Calculated properties

GGA-PBEsol run on α-quartz silicon dioxide, -0.75% (11-20) biaxial strain finished: energy relative to the unstrained structure = 0.543 meV/atom, half-trace of the in-plane stress tensor (compression negative) = -0.720 GPa
PET-OMat-S (machine-learned potential) run on TaWSi2C4 [P3m1], -1.6% biaxial strain in the (0001) plane finished: energy relative to the unstrained structure = 7.265 meV/atom, half-trace of the in-plane stress tensor (compression negative) = -5.788 GPa
r²SCAN run on cubic K2SnBr6 [Fm-3m], +1.6% biaxial strain in the (001) plane finished: energy relative to the unstrained structure = 0.833 meV/atom, half-trace of the in-plane stress tensor (compression negative) = 0.266 GPa
GGA-PBE run on InAlGa2Sb4 [Pmm2, orthorhombic], uniaxial strain ∥ [010]: +4.5%, transverse dimensions constant (remark: doubtful) finished: energy relative to the unstrained structure = 14.99 meV/atom
SevenNet-0 (machine-learned potential) run on NiGe2 (nickel digermanide) [Cmce, orthorhombic], +2% (001) biaxial strain, out-of-plane dimension fixed finished: energy relative to the unstrained structure = 8.386 meV/atom, half-trace of the in-plane stress tensor (compression negative) = 4.174 GPa
PET-OMat-S+D3(BJ) (machine-learned potential) run on rhombohedral barium titanium oxide, +1.2% (0001) biaxial strain finished: energy relative to the unstrained structure = 3.418 meV/atom, half-trace of the in-plane stress tensor (compression negative) = 3.353 GPa
r²SCAN run on TaBiBa2O6 [I4/m, tetragonal], uniaxial [001] strain of -1.2% finished: energy relative to the unstrained structure = 1.693 meV/atom, tension-positive uniaxial stress = -2.925 GPa
GGA-PBE run on ordered Sn0.5Ge0.5C7 [P-4m2, tetragonal], +1% (001) biaxial strain, out-of-plane dimension fixed finished: energy relative to the unstrained structure = 3.386 meV/atom, half-trace of the in-plane stress tensor (compression negative) = 6.934 GPa
PET-MAD-S 1.6 (machine-learned potential) run on WNbS4, 2D form, biaxial strain ε_∥ = +2.4% finished: energy relative to the unstrained structure = 15.50 meV/atom, average in-plane stress σ_2D (+ tensile, − compressive) = 3.215 N/m
Stillinger-Weber (force field) run on Zn3HgCdS5 [R3m, rhombohedral], +1.6% (0001) biaxial strain, out-of-plane dimension fixed finished: energy relative to the unstrained structure = 6.794 meV/atom, half-trace of the in-plane stress tensor (compression negative) = 3.046 GPa
MACE-MPA-0 (machine-learned potential) run on rock-salt lithium hydride, +1% (001) biaxial strain finished: energy relative to the unstrained structure = 0.462 meV/atom, half-trace of the in-plane stress tensor (compression negative) = 0.906 GPa
GGA-PBEsol run on In2AlAsSb2 [F222], -3% biaxial strain in the (001) plane (remark: doubtful) finished: energy relative to the unstrained structure = 16.71 meV/atom